HF-promoted hydrolytic cleavage of the B–F bond in the [B(OH)₃-F]⁻ anion in water, 3 further explicit waters, etchant at 1 mol/L, a second alternative to the lowest path found, dissociative path / ωB97M-V/C-PCM//B3LYP-D4 (remark: this method missed its lab check) / ΔG‡ at 25 °C (maximum rise in G from the reactants or any prior minimum) 42.6 kJ/mol
aqueous reaction of HCl with Sn(OH)₃-NHSn(OH)₃ (a model cluster for the oxidised surface of tin nitride) that breaks the Sn–N bond, 3 further explicit waters, etchant at 1 mol/L, its parts already together, a path on which the metal first binds the new group / ωB97M-V/SMD//B3LYP-D4 (remark: this method missed its lab check; the metal has fewer neighbors than in many solids, so may react far more easily than its film; the metal may hold too few waters; ωB97M-V's barriers on metals are below measured ones; forms with a further bridge, which can be much lower, were left out) / ΔG‡ at 25 °C (maximum rise in G from the reactants or any prior minimum) 51.8 kJ/mol / log₁₀(k_TST/s⁻¹) per bond (25 °C, [preassociated etchant] = 1 M) 3.7
Si-Ge bond breaking by H2O, with assistance from HF, in the water-solvated Si(GeH₃)(OH)₂-GeH₃ cluster model of SiGe, 3 further explicit waters, etchant at 1 mol/L, an alternative to the lowest path found, associative path / LC-ωPBE-D3(BJ)/SMD//B3LYP-D4 (remark: this method missed its lab check; ωB97M-V's barriers for Ge and SiGe are far above those from measured etch rates) / ΔG‡ at 25 °C (maximum rise in G from the reactants or any prior minimum) 105.6 kJ/mol
aqueous cleavage of the B-N bond of B(NH2)(OH)-NHB(NH2)2 (a cluster model of boron nitride) by OH⁻, 3 further explicit waters, etchant at 1 mol/L, associative path / LC-ωPBE-D3(BJ)/SMD//B3LYP-D4 (remark: this method missed its lab check) / ΔG‡ at 25 °C (maximum rise in G from the reactants or any prior minimum) 90.2 kJ/mol / base-10 logarithm of the per-bond Eyring rate in s⁻¹ at 25 °C and an etchant concentration of 1 mol L⁻¹ -3.0
breaking of the Si-O bond in a cluster model of SiO₂, SiF₃-OSi(OH)F₂, on reaction with OH⁻ in the aqueous phase, 3 further explicit waters, etchant at 1 mol/L, an alternative to the lowest path found, associative path / PBE0-D3(BJ)/SMD//B3LYP-D4 (remark: this method missed its lab check; rough, as a constrained structure stands in for a saddle) / ΔG‡ at 25 °C (maximum rise in G from the reactants or any prior minimum) 63.3 kJ/mol
the aqueous cleavage of the Si-C bond of SiF3-CH(SiH3)2 (a cluster model of SiC or SiCO) by F⁻, 3 further explicit waters, etchant at 1 mol/L, associative path / DLPNO-CCSD(T)/CBS//B3LYP-D4 plus ωB97M-V/SMD solvation (remark: this method missed its lab check) / free energy of activation ΔG_act (25 °C, max. rise from reactants or any prior minimum, even off-path) 124.7 kJ/mol / base-10 logarithm of the per-bond Eyring rate in s⁻¹ at 25 °C and an etchant concentration of 1 mol L⁻¹ -9.1
NH₃-promoted Si–N hydrolysis of the silicon nitride model cluster SiF₃-NHSiH₃ in water, 3 further explicit waters, etchant at 1 mol/L, an alternative to the lowest path found, associative path / LC-ωPBE-D3(BJ)/SMD//B3LYP-D4 (remark: this method missed its lab check; the vibrations don't confirm a saddle; ωB97M-V's Si-N barriers are far below those from measured etch rates) / ΔG‡ at 25 °C (maximum rise in G from the reactants or any prior minimum) 31.5 kJ/mol
aqueous-phase Si–N bond rupture by the HF₂⁻ ion at a corner SiF-NH linkage (silicon nitride modelled as a Si₄(NH)₆ cage with H on its other corners), 3 further explicit waters, etchant at 1 mol/L, an alternative to the lowest path found, associative path / PBE0-D3(BJ)/SMD//B3LYP-D4 (remark: this method missed its lab check; ωB97M-V's Si-N barriers are far below those from measured etch rates) / ΔG‡ at 25 °C (maximum rise in G from the reactants or any prior minimum) 61.7 kJ/mol
the aqueous cleavage of the Si-Si bond of SiH(SiH3)2-SiH3 (a cluster model of silicon) by two HF, 3 further explicit waters, etchant at 1 mol/L, its parts already together, associative path / LC-ωPBE-D3(BJ)/SMD//B3LYP-D4 (remark: this method missed its lab check) / ΔG‡ at 25 °C (maximum rise in G from the reactants or any prior minimum) 148.6 kJ/mol / log₁₀(k_TST/s⁻¹) per bond (25 °C, [preassociated etchant] = 1 M) -13.2
the aqueous cleavage of the Si-N bond of SiH(NH2)2-NHSiH3 (a cluster model of hydrogen-rich nitride or polysilazane) by acid hydrolysis with H3O⁺, 3 further explicit waters, etchant at 1 mol/L, associative path / DLPNO-CCSD(T)/CBS//B3LYP-D4 plus ωB97M-V/SMD solvation (remark: this method missed its lab check; probably overstates the barrier, as another protonated group would leave first; another path, with a much lower barrier, may be taken instead; ωB97M-V's Si-N barriers are far below those from measured etch rates) / ΔG‡ at 25 °C (maximum rise in G from the reactants or any prior minimum) 68.1 kJ/mol / base-10 logarithm of the per-bond Eyring rate in s⁻¹ at 25 °C and an etchant concentration of 1 mol L⁻¹ 0.9
cleavage of the Si–O bond by aqueous F⁻ in the Si(OH)₃-OSi(OH)F₂ cluster model of SiO₂, 3 further explicit waters, etchant at 1 mol/L, associative path / ωB97M-V/SMD//B3LYP-D4 (remark: this method missed its lab check) / ΔG‡ at 25 °C (maximum rise in G from the reactants or any prior minimum) 37.2 kJ/mol / base-10 logarithm of the per-bond Eyring rate in s⁻¹ at 25 °C and an etchant concentration of 1 mol L⁻¹ 6.3 / log k_2 (Eyring, per bond, k_2 in M⁻¹ s⁻¹, 25 °C, infinite dilution) 7.7
hydrolysis of the Si-Si bond in Si(OH)₃-SiH₃ (a cluster model of silicon) in aqueous solution, 4 further explicit waters, in pure water, an alternative to the lowest path found, associative path / LC-ωPBE-D3(BJ)/SMD//B3LYP-D4 (remark: this method missed its lab check) / ΔG‡ at 25 °C (maximum rise in G from the reactants or any prior minimum) 110.2 kJ/mol